Computed values

Q: What does the Bethe-Salpeter equation (on r2SCAN's bands) give for Cl1 Ga1 O1 in Pca2₁?
A: The total oscillator strength f_tot of the first bright exciton is 0.31 per nm³, the lowest bright exciton oscillator strength for optimally polarised light is 0.9 per nm³, the lowest singlet exciton binding energy from the Bethe–Salpeter equation is 0.740 eV and the splitting between the lowest singlet and the lowest bright exciton is 0.000 meV.

Q: What does the Bethe-Salpeter equation (on r2SCAN's bands) give for Co1 K1 O4 Ti1 in C2?
A: The total oscillator strength f_tot of the first bright exciton is 0.21 per nm³, the exciton singlet–triplet splitting is 613.9 meV, the lowest bright exciton oscillator strength for optimally polarised light is 0.6 per nm³, the lowest singlet exciton binding energy from the Bethe–Salpeter equation is 1.557 eV, the splitting between the lowest singlet and the lowest bright exciton is 809 meV and the energy spacing from the lowest singlet exciton (S1) to the first nondark one is 716 meV.